Simulation summary

* the reaction Co(CH2CHCH2)(CO)3(g) + 3/8 (CH3)3CNH2(g) → Co(s) + 3/8 CH3C(CH2)NH2(g) + 13/8 CH2CCH2(g) + 3/2 CO2(g): ωB97M-V with measured sublimation enthalpies (remark: this method missed its lab check) ΔH(298 K) of reaction 0.35 eV
* hydroxylated m-HfO₂(1̄11) surface (OH coverage: 2.3 nm⁻² terminal, 2.3 nm⁻² bridging), band of the Hf-O stretch of O bonded to Hf and Si (mixed with the antisymmetric Hf-O stretch of O bonded to three Hf and Si; one mode per cell) at the reacting site after the step O-H* + Si2Cl6 → O-Si(SiCl3)Cl2* + HCl (SiCl3 = trichlorosilyl), 1.3 nm² cell: r2SCAN+rVV10 (remark: not checked against measurements; the product may have lower forms) infrared intensity per cell for polarization perpendicular to the surface 19 km/mol
* amorphous Ga-Zn oxide (Ga:Zn = 1:5), Zn atom (neighbours O at 1.89, 1.92, 1.97 and 2.03 Å; nearest metal Zn at 2.81 Å), defect-free, quenched sample 3: HSE06 ΔSCF on r2SCAN geometries (remark: not checked against measurements; a learned potential made the glass) Zn 2p chemical shift in binding energy, referenced to the average of all Zn sites in the defect-free film -0.70 eV
* rutile tin dioxide, Ta(Sn)–N(O), charge 0, Cs symmetry, local vibrational mode: the only one: HSE06 at r2SCAN's lattice (remark: its lab check passed, but had no case like this) harmonic wavenumber 910 cm-1
* bare GaN(10-10), surface Ga atom (bonded to 3 N, and to Cl of the adsorbate; 0.1 Å above the adsorbate-free surface's top heavy atom) beside reacted Cl2 (split into Cl (on N) and Cl (on Ga)), coverage 1.01 per nm²: HSE06 ΔSCF on r2SCAN+rVV10 geometries (remark: its lab check passed, but had no case like this; its calibration, in a metal, may not carry over; other products may be lower) Ga 2p3/2 core-level binding energy (CLBE, from the surface's pre-adsorption vacuum level, aligned to one measured peak) 1122.31 eV
* aqueous oxidation of the Si-H bond of Si-H at a corner of a ten-atom cage cut from silicon and capped with H, as on a (111) face (a cluster model of silicon) by H2O2 with F⁻, 3 further explicit waters, etchant at 1 mol/L, its parts already together, multistep oxidation: PBE0-D3(BJ)/SMD//B3LYP-D4 (remark: this method missed its lab check) ΔG(separated reactants → reactant complex) at 25 °C 21.7 kJ/mol, relative Gibbs free energy of TS1 (Si-O bond forming and 2 H transfers, 25 °C, separated reactants set to zero) 84.3 kJ/mol, Gibbs free energy of the intermediate (adduct) relative to the separated reactants at 25 °C 69.7 kJ/mol, Gibbs free energy of TS2 (H–O formation, Si–H and O–O cleavage, H transfer) relative to the separated reactants at 25 °C 115.2 kJ/mol, free energy of the product complex with respect to the isolated reactants at 25 °C -383.3 kJ/mol
* amorphous 10:1:1 indium-gallium-zinc oxide, O atom (bonded to 3 In; 3.73 Å from the defect) at an O vacancy (charge +2; the missing O was bonded to 4 In; nearest metals In at 2.1 Å, In at 2.4 Å, In at 2.4 Å, In at 2.7 Å and In at 3.6 Å): LAK on r2SCAN geometries (remark: such values missed their lab check; a learned potential made the glass) C_Q (e²qQ/h) of ¹⁷O 5.16 MHz
* a Si dangling bond (backed by two Si and one O) with added F near the interface of Al-doped HfO2/SiO2 on Si(001), 0.5 Å into the Si from interface 4, the lower (001) face of Si against SiO2: HSE06 (remark: one site in one model; shallow levels aren't counted; a lower structure may be missing) charge state stable for all Fermi levels in the Si band gap 0.00 e
* clean Ge(001)-2×1, neutral Pb atom on Ge's site, 1.28 nm² cell: r2SCAN+rVV10 avg. Pb-host bond length (top atomic layer) 2.82 Å, d_mean of the Pb–host bonds, Pb in the 2nd atomic layer 2.75 Å, mean Pb–host bond length in the third atomic layer (between the dimer rows) 2.67 Å, mean Pb–host bond length in the fourth atomic layer (between the dimer rows) 2.66 Å, mean Pb-host bond distance (Pb in the 6th atomic layer) 2.64 Å, mean nearest-neighbour Pb–host distance in the ninth atomic layer 2.63 Å
* C-on-Si substitution near the interface of a nitrided SiO₂ layer on 4H-SiC(112̄0), 3.7 Å into the 4H-SiC from interface 1, at a site bonded to 4 C: r2SCAN (remark: one site in one model; one charge is only metastable; the same calculation in HSE06 missed its lab check) trap energy E_T − E_V for the +1/0 transition, with E_V of 4H-SiC -0.08 eV, trap energy E_T − E_V for the 0/-1 transition, with E_V of 4H-SiC 2.61 eV, trap energy E_T − E_V for the -1/-2 transition, with E_V of 4H-SiC 3.03 eV
* an intermediate of the gas-phase ligand exchange Ir(Me-amd)(CO)2 + Si2H6 → IrH(CO)2 + CH3NC(CH3)N(CH3)SiH2SiH3, singlet, whose only reacting bonds are the old Ir-N and the new Ir-H; Me-amd: N,N'-dimethylacetamidinate: PBE0-D3(BJ)//ωB97X-D3(BJ) (remark: not checked against measurements) H(298 K) − ΣH(free reactants, 298 K) -69.0 kJ/mol
* the gas-phase dissociative electron attachment e⁻ + Hf(NMe2)3(O2CH) → Hf(NMe2)3⁻ + O2CH: B2GP-PLYP-D3(BJ)//ωB97X-D3(BJ) (remark: not checked against measurements) 0 K thermochemical limit for the reaction 5.95 eV
* the reaction SiH4* → SiH3* + H* on Si-terminated TaSi2(10-12) precovered with 7.9 CH3 per nm², 1.53 nm² cell: optB88-vdW//rev-vdW-DF2 (remark: the same calculation in rev-vdW-DF2 missed its lab check on clean surfaces' barriers; the surface itself rearranges; the layer rearranges into a higher form than its reference, and a lower one may exist; it may split as it lands; the layer has a lower arrangement that the search missed) E_TS − E_IS, with the adsorbed reactant as initial state 0.22 eV
* unterminated 4H-SiC(112̄0) surface, S atom (in SH; bonded to H, and to Si of the surface) of reacted H2S (split into SH (on Si) and H (on C)), coverage 0.93 per nm²: r2SCAN ΔSCF on r2SCAN+rVV10 geometries (remark: its lab check passed, but had no case like this; other products may be lower) S 2p3/2 core-level binding energy (CLBE, from the surface's pre-adsorption vacuum level, aligned to one measured peak) 167.12 eV
* cubic scandium oxide, Cᵢ, in the lowest form on its migration path: HSE06 (remark: a rival form or path lies close; not checked against measurements) minimum principal component of the elastic dipole tensor, charge state -2, Fermi level at the valence band maximum (positive for expansion) 8.6 eV, intermediate principal double-force moment of the defect (elastic dipole, positive = expansive), charge -2, Fermi level at the top of the valence band 9.6 eV, maximum principal elastic dipole, charge -2, E_F − E_VBM = 0 (positive for expansion) 22.0 eV
* am-Al₂O₃ with a surface OH concentration of 7.2 per nm², N atom (in C10H31N5Ta; bonded to H, 2 C and Ta; donating an H bond to O) of reacted Ta(NMe2)5 (turned into C10H31N5Ta (with H from the slab, on O)), coverage 0.45 per nm²: PBEsol ΔSCF on r2SCAN+rVV10 geometries (remark: not checked against measurements; one small patch, and a learned potential made the glass; the surface is metastable, as it has a lower form; other products may be lower) N 1s binding energy shift with respect to N bonded to 2 C and Ta in gaseous pentakis(dimethylamido)tantalum, average of 5 such atoms 1.49 eV
* metathesis reaction HfF₄ + SnCl₄ → HfClF₃ + SnCl₃F in the gas phase: transition-state theory with Eckart tunneling on ωB97M-V//ωB97X-D3(BJ) (remark: not checked against measurements; overstated, as the saddle lies below the reactants) high-pressure-limit log₁₀(reaction efficiency per collision) at 100 °C -6.1, high-pressure-limit log₁₀(reaction efficiency per collision) at 200 °C -4.6, high-pressure-limit log₁₀(reaction efficiency per collision) at 300 °C -4.0, high-pressure-limit log₁₀(reaction efficiency per collision) at 400 °C -4.0
* a-In-Zn-O (cation ratio In:Zn = 1:1), In atom (neighbours O at 2.11, 2.12, 2.15 and 2.15 Å; H at 1.88 Å; nearest metal In at 3.19 Å; 1.88 Å from the defect) at interstitial H (charge -1; as H on metal; nearest metals In at 1.9 Å, In at 2.0 Å, In at 2.6 Å, In at 3.2 Å and In at 3.5 Å): HSE06 on r2SCAN geometries (remark: such values missed their lab check, which had only other elements; a learned potential made the glass; usually not the lowest form at this charge) C_Q (e²qQ/h) of ¹¹⁵In 194 MHz, electric field gradient asymmetry parameter 0.11
* galena (lead sulfide), Ir(Pb): r2SCAN+rVV10 with HSE06 band edges (remark: this method missed its lab check on levels) 0–0 transition energy for hole capture starting from charge state -3 0.60 eV, relaxation energy E_rel (hole capture, initial charge -3) 0.47 eV, average vibrational quantum for hole capture by a center of charge -3 14 meV, classical activation energy for non-radiative capture of a hole by the defect with charge -3 0.01 eV
* a free-standing (101) film of 8 cation layers cut from polar orthorhombic (Pca21) ZrO2, polar axis c, with 1 HCl taken up on each face per 37 Å² cell, faces named by its polarization as cut: PBEsol on r2SCAN+rVV10 geometries (remark: not checked against measurements; the film left that phase as it relaxed, and what it became depends on the search; the bare film is only metastable) ΔE_ads per HCl vs. the bare slab (exothermic if negative) -2.774 eV
* the reactant complex of the gas-phase abstraction Ru(CH3)Cp(CO)2 + CH3 → Ru(CH2)Cp(CO)2 + CH4, doublet: ωB97X-D3(BJ) C–H distance (bond broken in the reaction) 1.10 Å, carbon-hydrogen bond order from Mayer analysis for the bond that the reaction breaks 0.96, r_C–H (bond formed during the reaction) 2.82 Å, Mayer bond order of the new C–H bond made by the reaction 0.00
* α-AlF₃(011̄2), six-coordinated site, reaction Al(CH3CN)2* + 3 F* → Al vacancy + AlF3(CH3CN)2(g) at a top Al atom (originally bonded to 6 F), 1.92 nm² cell: RPBE//r2SCAN+rVV10 (remark: not checked against measurements; a state may be metastable) E_des of the etch product 2.42 eV
* scandium trialuminide (space group Pm3̄m, cubic), freestanding 1.3 nm thick membrane with (110) surface orientation, made, 9 atomic layers, both faces Al-terminated, with 4.2 N atoms/nm² adsorbed in an ordered layer on the top face, 300 K, current along [001]: PBEsol on rescaled r2SCAN geometries (remark: not checked against measurements) ballistic conductance per width G/W at -0.2 eV relative to the Fermi level 9.04 G₀/nm, ballistic conductance per width G/W at -0.1 eV relative to the Fermi level 8.53 G₀/nm, ballistic conductance per width G/W at +0.1 eV relative to the Fermi level 7.11 G₀/nm, ballistic conductance per width G/W at +0.2 eV relative to the Fermi level 7.31 G₀/nm
* bare Ir(111), C atom (bonded to 3 H and C; one of 3 alike) of intact adsorbed dicobalt hexacarbonyl tert-butylacetylene, coverage 0.63 per nm²: r2SCAN ΔSCF on r2SCAN+rVV10 geometries (remark: not checked against measurements; partly dissociated, with a bond stretched by over 18%; at best metastable, as a reacted form is lower) core-level C 1s binding-energy shift (relative to C bonded to 3 H and C in gaseous CCTBA, after adding the adsorbate-free surface's work function) -1.48 eV, initial-state part of the C 1s shift (relative to C bonded to 3 H and C in gaseous CCTBA, after adding the adsorbate-free surface's work function) 0.51 eV, final-state (screening) part of the C 1s shift (relative to C bonded to 3 H and C in gaseous CCTBA, after adding the adsorbate-free surface's work function) -1.99 eV
* β-silicon nitride, Hg(Si), charge -1, spin 1/2, about Cs symmetry: DD-PBE0 on HSE06 geometries N↑ − N↓ summed over all Hg atoms 0.15 electrons, N↑ − N↓ summed over all N atoms 0.83 electrons, N↑ − N↓ summed over all Si atoms 0.02 electrons
* the reaction H2* + Cl* → HCl* + H* on Al/Rh-terminated RhAl(110) precovered with 6.9 Cl per nm², 1.01 nm² cell: RPBE//rev-vdW-DF2 (remark: not checked against measurements; an adsorbed state may be short-lived) surface reaction energy ΔE, each adsorbate in its own cell 0.48 eV
* gas-phase dissociative ionization e⁻ + Ir(Me-amd) → Ir⁺ + Me-amd + 2 e⁻, Me-amd: N,N'-dimethylacetamidinato: CCSD(T)//ωB97X-D3(BJ) (remark: not checked against measurements; a large triples correction; includes a large, rough spin-orbit shift; a ground state's spin is unsure) 0 K thermochemical limit for the reaction 11.85 eV
* zinc selenide (space group F4̄3m, cubic), in shear on (111) along [1-10], other stresses relaxed: r2SCAN volumetric strain at a shear strain of 1.4% 0.0 %, volumetric strain at a shear strain of 3.5% 0.0 %, volumetric strain at a shear strain of 7% -0.1 %, volumetric strain at a shear strain of 10.5% -0.3 %, volumetric strain at a shear strain of 14% -0.5 %, volumetric strain at a shear strain of 17.5% -0.8 %
* a-In-Zn-O (cation ratio In:Zn = 5:1), O atom (of those within 4 Å) whose 1s level changes most at an O vacancy (charge +2): HSE06 ΔSCF on r2SCAN geometries (remark: not checked against measurements; a learned potential made the glass; without the cell's charged background, about 0.2 eV higher per unit of positive charge; some sites aren't minima in HSE06; some sites include a lasting rearrangement of the glass) mean O 1s binding energy of the 13 sites bound to 4 In minus that of all O atoms in the defect-free film 0.47 eV
* ZrCl₄ adsorbate on an InP(100)-(2×2) slab ending in P dimers that each hold one H atom, coverage 0.72 per nm², intact: r2SCAN+rVV10 energy cost of deforming the surface to its adsorbed geometry 0.20 eV, E_def(adsorbate) 0.97 eV, interaction energy of the deformed adsorbate and surface -2.44 eV, nonlocal dispersion component of E_ads -0.46 eV, zero-point vibrational energy difference upon adsorption 0.01 eV, maximum adsorbate vibrational wavenumber (harmonic approximation) 403 cm-1
* adsorbate-free CoSi₂(111) cut to expose an intact Si-Co-Si sandwich layer, C atom (bonded to 3 H and N; one of 8 alike) of intact adsorbed Ti(NMe2)4, coverage 0.91 per nm²: RPBE ΔSCF on r2SCAN+rVV10 geometries (remark: not checked against measurements) core-level C 1s binding-energy shift (relative to C bonded to 3 H and N in gaseous Ti(NMe2)4, a mean over 8 such atoms, after adding the adsorbate-free surface's work function) -0.31 eV
* gaseous AlHMeCl, name: chlorohydrido(methyl)aluminium: binary-encounter-Bethe (BEB) theory on G0W0 levels//ωB97X-D3(BJ) (remark: not checked against measurements) electron energy at which the ionization cross section peaks 65 eV